DFT results

DFT-r2SCAN gives a neutral O vacancy defect in As3InO12Sc2 (space group Imma, No. 74) a net magnetic moment of the vacancy supercell relative to the pristine supercell of 0.00 μ_B.
DFT-r2SCAN predicts that a neutral N vacancy defect in HfN2Sc (space group P63/mmc, No. 194) has a net magnetic moment of the vacancy supercell relative to the pristine supercell of -1.69 μ_B.
DFT-r2SCAN gives a neutral Zn vacancy defect in HgP8Zn3 (space group Pc, No. 7) a net magnetic moment of the vacancy supercell relative to the pristine supercell of 0.00 μ_B.
DFT-r2SCAN gives a neutral Ga vacancy defect in Br3GaMg (space group Pnma, No. 62) a net magnetic moment of the vacancy supercell relative to the pristine supercell of 1 μ_B.
DFT-r2SCAN gives a neutral Sc vacancy defect in BPt12Sc4 (space group Im-3m, No. 229) a net magnetic moment of the vacancy supercell relative to the pristine supercell of 0.00 μ_B.
DFT-r2SCAN gives a neutral N vacancy in ScAlZr2N2 (space group P63/mmc) a net magnetic moment of the vacancy supercell relative to the pristine supercell of 0.00 μ_B.
DFT-r2SCAN gives a neutral N vacancy defect in Be7C2N2 (space group Fd-3m, No. 227) a net magnetic moment of the vacancy supercell relative to the pristine supercell of 0.74 μ_B.
r²SCAN+U gives a neutral O vacancy defect in Ni(HCO2)2·2H2O (space group P21/c, No. 14) a net magnetic moment of the vacancy supercell relative to the pristine supercell of 0.00 μ_B.
r²SCAN+rVV10 gives a neutral Bi vacancy defect in BiS (space group P-3m1, No. 164) a net magnetic moment of the vacancy supercell relative to the pristine supercell of 0.00 μ_B.
r²SCAN+rVV10 gives a neutral Se vacancy defect in La2PbSe4 (space group I-42d, No. 122) a net magnetic moment of the vacancy supercell relative to the pristine supercell of 0.00 μ_B.
DFT-r2SCAN predicts that a neutral Dy vacancy defect in BBeDyRu (space group P212121, No. 19) (remark: 4f moments left out) has a net magnetic moment of the vacancy supercell relative to the pristine supercell of 0.00 μ_B.
DFT-r2SCAN predicts that a neutral O vacancy defect in Ca2O4Sn (space group Pbam, No. 55) has a net magnetic moment of the vacancy supercell relative to the pristine supercell of 0.00 μ_B.
DFT-r2SCAN predicts that a neutral N vacancy defect in NOZr4 (space group I41md, No. 109) has a net magnetic moment of the vacancy supercell relative to the pristine supercell of 0.00 μ_B.
DFT-r2SCAN predicts that a neutral O vacancy defect in Mo2Na2O7 (space group Cmce, No. 64) has a net magnetic moment of the vacancy supercell relative to the pristine supercell of 0.00 μ_B.
r²SCAN+U predicts that a neutral O vacancy defect in HfMg2O6Ti (space group R3, No. 146) has a net magnetic moment of the vacancy supercell relative to the pristine supercell of 0.00 μ_B.
DFT-r2SCAN gives a neutral N vacancy defect in Hf2HgN2Y (space group P63/mmc, No. 194) a net magnetic moment of the vacancy supercell relative to the pristine supercell of 0.00 μ_B.